DFT results

the intermetallic Sc₃NiZn₂ (0 1 0) surface (space group Cmmm) (6.9 Å thick layer) was studied in PBEsol+DMFT, where its long-time d-shell moment in the paramagnet (maximum over sites) equals 0.117 μB, its maximum instantaneous local moment of a d shell equals 1.039 μB and its quasiparticle mass enhancement equals 1.062.
Within PBEsol+DMFT, MgMnZn6 (space group Amm2) is found to have a long-time d-shell moment in the paramagnet (maximum over sites) of 2.658 μB and a maximum instantaneous local moment of a d shell of 2.969 μB.
Within PBEsol+DMFT, C substituting for O in YVO4 (space group I41/amd) (1 in 24) is found to have a long-time d-shell moment in the paramagnet (maximum over sites) of 0.244 μB and a maximum instantaneous local moment of a d shell of 1.527 μB.
Within PBEsol+DMFT, scandium iron zinc boride (Sc₂FeZnB) (space group C2/m) is found to have a long-time d-shell moment in the paramagnet (maximum over sites) of 0.584 μB, a maximum instantaneous local moment of a d shell of 1.824 μB and a quasiparticle mass enhancement of 1.356.
intermetallic ZrFe₄Au (space group F4̄3m) was studied in PBEsol+DMFT, where its long-time d-shell moment in the paramagnet (maximum over sites) equals 1.608 μB and its maximum instantaneous local moment of a d shell equals 2.283 μB.
S replacing P in iron palladium phosphide (FePdP) (space group P4/nmm) (1 in every 8 substituted) was studied in PBEsol+DMFT, where its long-time d-shell moment in the paramagnet (maximum over sites) equals 0.437 μB and its maximum instantaneous local moment of a d shell equals 1.706 μB.
Within PBEsol+DMFT, B2 RuAl is found to have a long-time d-shell moment in the paramagnet (maximum over sites) of 0.124 μB and a maximum instantaneous local moment of a d shell of 1.411 μB.
Within PBEsol+DMFT, a neutral Ni monovacancy (next to 4 Fe, 4 Ni and 4 Pt) in intermetallic Fe₂Pt₃Ni₃ (space group I4₁22) (periodic cell with 32 atoms) is found to have a long-time d-shell moment in the paramagnet (maximum over sites) of 2.773 μB and a maximum instantaneous local moment of a d shell of 2.944 μB.
Cu substituting for Si in HfNi2Si2 (space group I4/mmm) (1 in 10) was studied in PBEsol+DMFT, where its long-time d-shell moment in the paramagnet (maximum over sites) equals 0.081 μB and its maximum instantaneous local moment of a d shell equals 0.980 μB.
Within PBEsol+DMFT, the (0001) surface of Ti2Pd2Sn (space group R-3m) (14.2 Å film) is found to have a long-time d-shell moment in the paramagnet (maximum over sites) of 0.509 μB, a maximum instantaneous local moment of a d shell of 1.705 μB and a quasiparticle mass enhancement of 1.379.
Within PBEsol+DMFT, a neutral Ge monovacancy (site 1 of 2) in LaYFe₂CGe₂ (space group Cm) (periodic cell with 28 atoms) is found to have a long-time d-shell moment in the paramagnet (maximum over sites) of 1.231 μB and a maximum instantaneous local moment of a d shell of 2.080 μB.
Within PBEsol+DMFT, intermetallic Ti₂Ru (space group Fmmm) is found to have a long-time d-shell moment in the paramagnet (maximum over sites) of 0.118 μB, a maximum instantaneous local moment of a d shell of 1.623 μB and a quasiparticle mass enhancement of 1.151.
Within PBEsol+DMFT, a (0001) film of magnesium iron germanide (MgFe₆Ge₄) (around 13 Å in thickness, indices relative to the ordered structure's axes) is found to have a long-time d-shell moment in the paramagnet (maximum over sites) of 1.641 μB, a maximum instantaneous local moment of a d shell of 2.261 μB and a quasiparticle mass enhancement of 3.491.
intermetallic ZrNb₄Mn₅ (space group P4/mmm) was studied in PBEsol+DMFT, where its long-time d-shell moment in the paramagnet (maximum over sites) equals 0.227 μB, its maximum instantaneous local moment of a d shell equals 1.852 μB and its quasiparticle mass enhancement equals 1.286.
Within PBEsol+DMFT, Gd2CuO4 (space group I4/mmm) is found to have a long-time d-shell moment in the paramagnet (maximum over sites) of 0.222 μB, a maximum instantaneous local moment of a d shell of 0.787 μB and a quasiparticle mass enhancement of 1.940.
The (1 0 0) surface of barium palladium silicide (BaPdSi₃) (space group I4mm) (4.4 Å thick layer) was studied in PBEsol+DMFT, where its long-time d-shell moment in the paramagnet (maximum over sites) equals 0.000 μB, its maximum instantaneous local moment of a d shell equals 0.703 μB and its quasiparticle mass enhancement equals 1.004.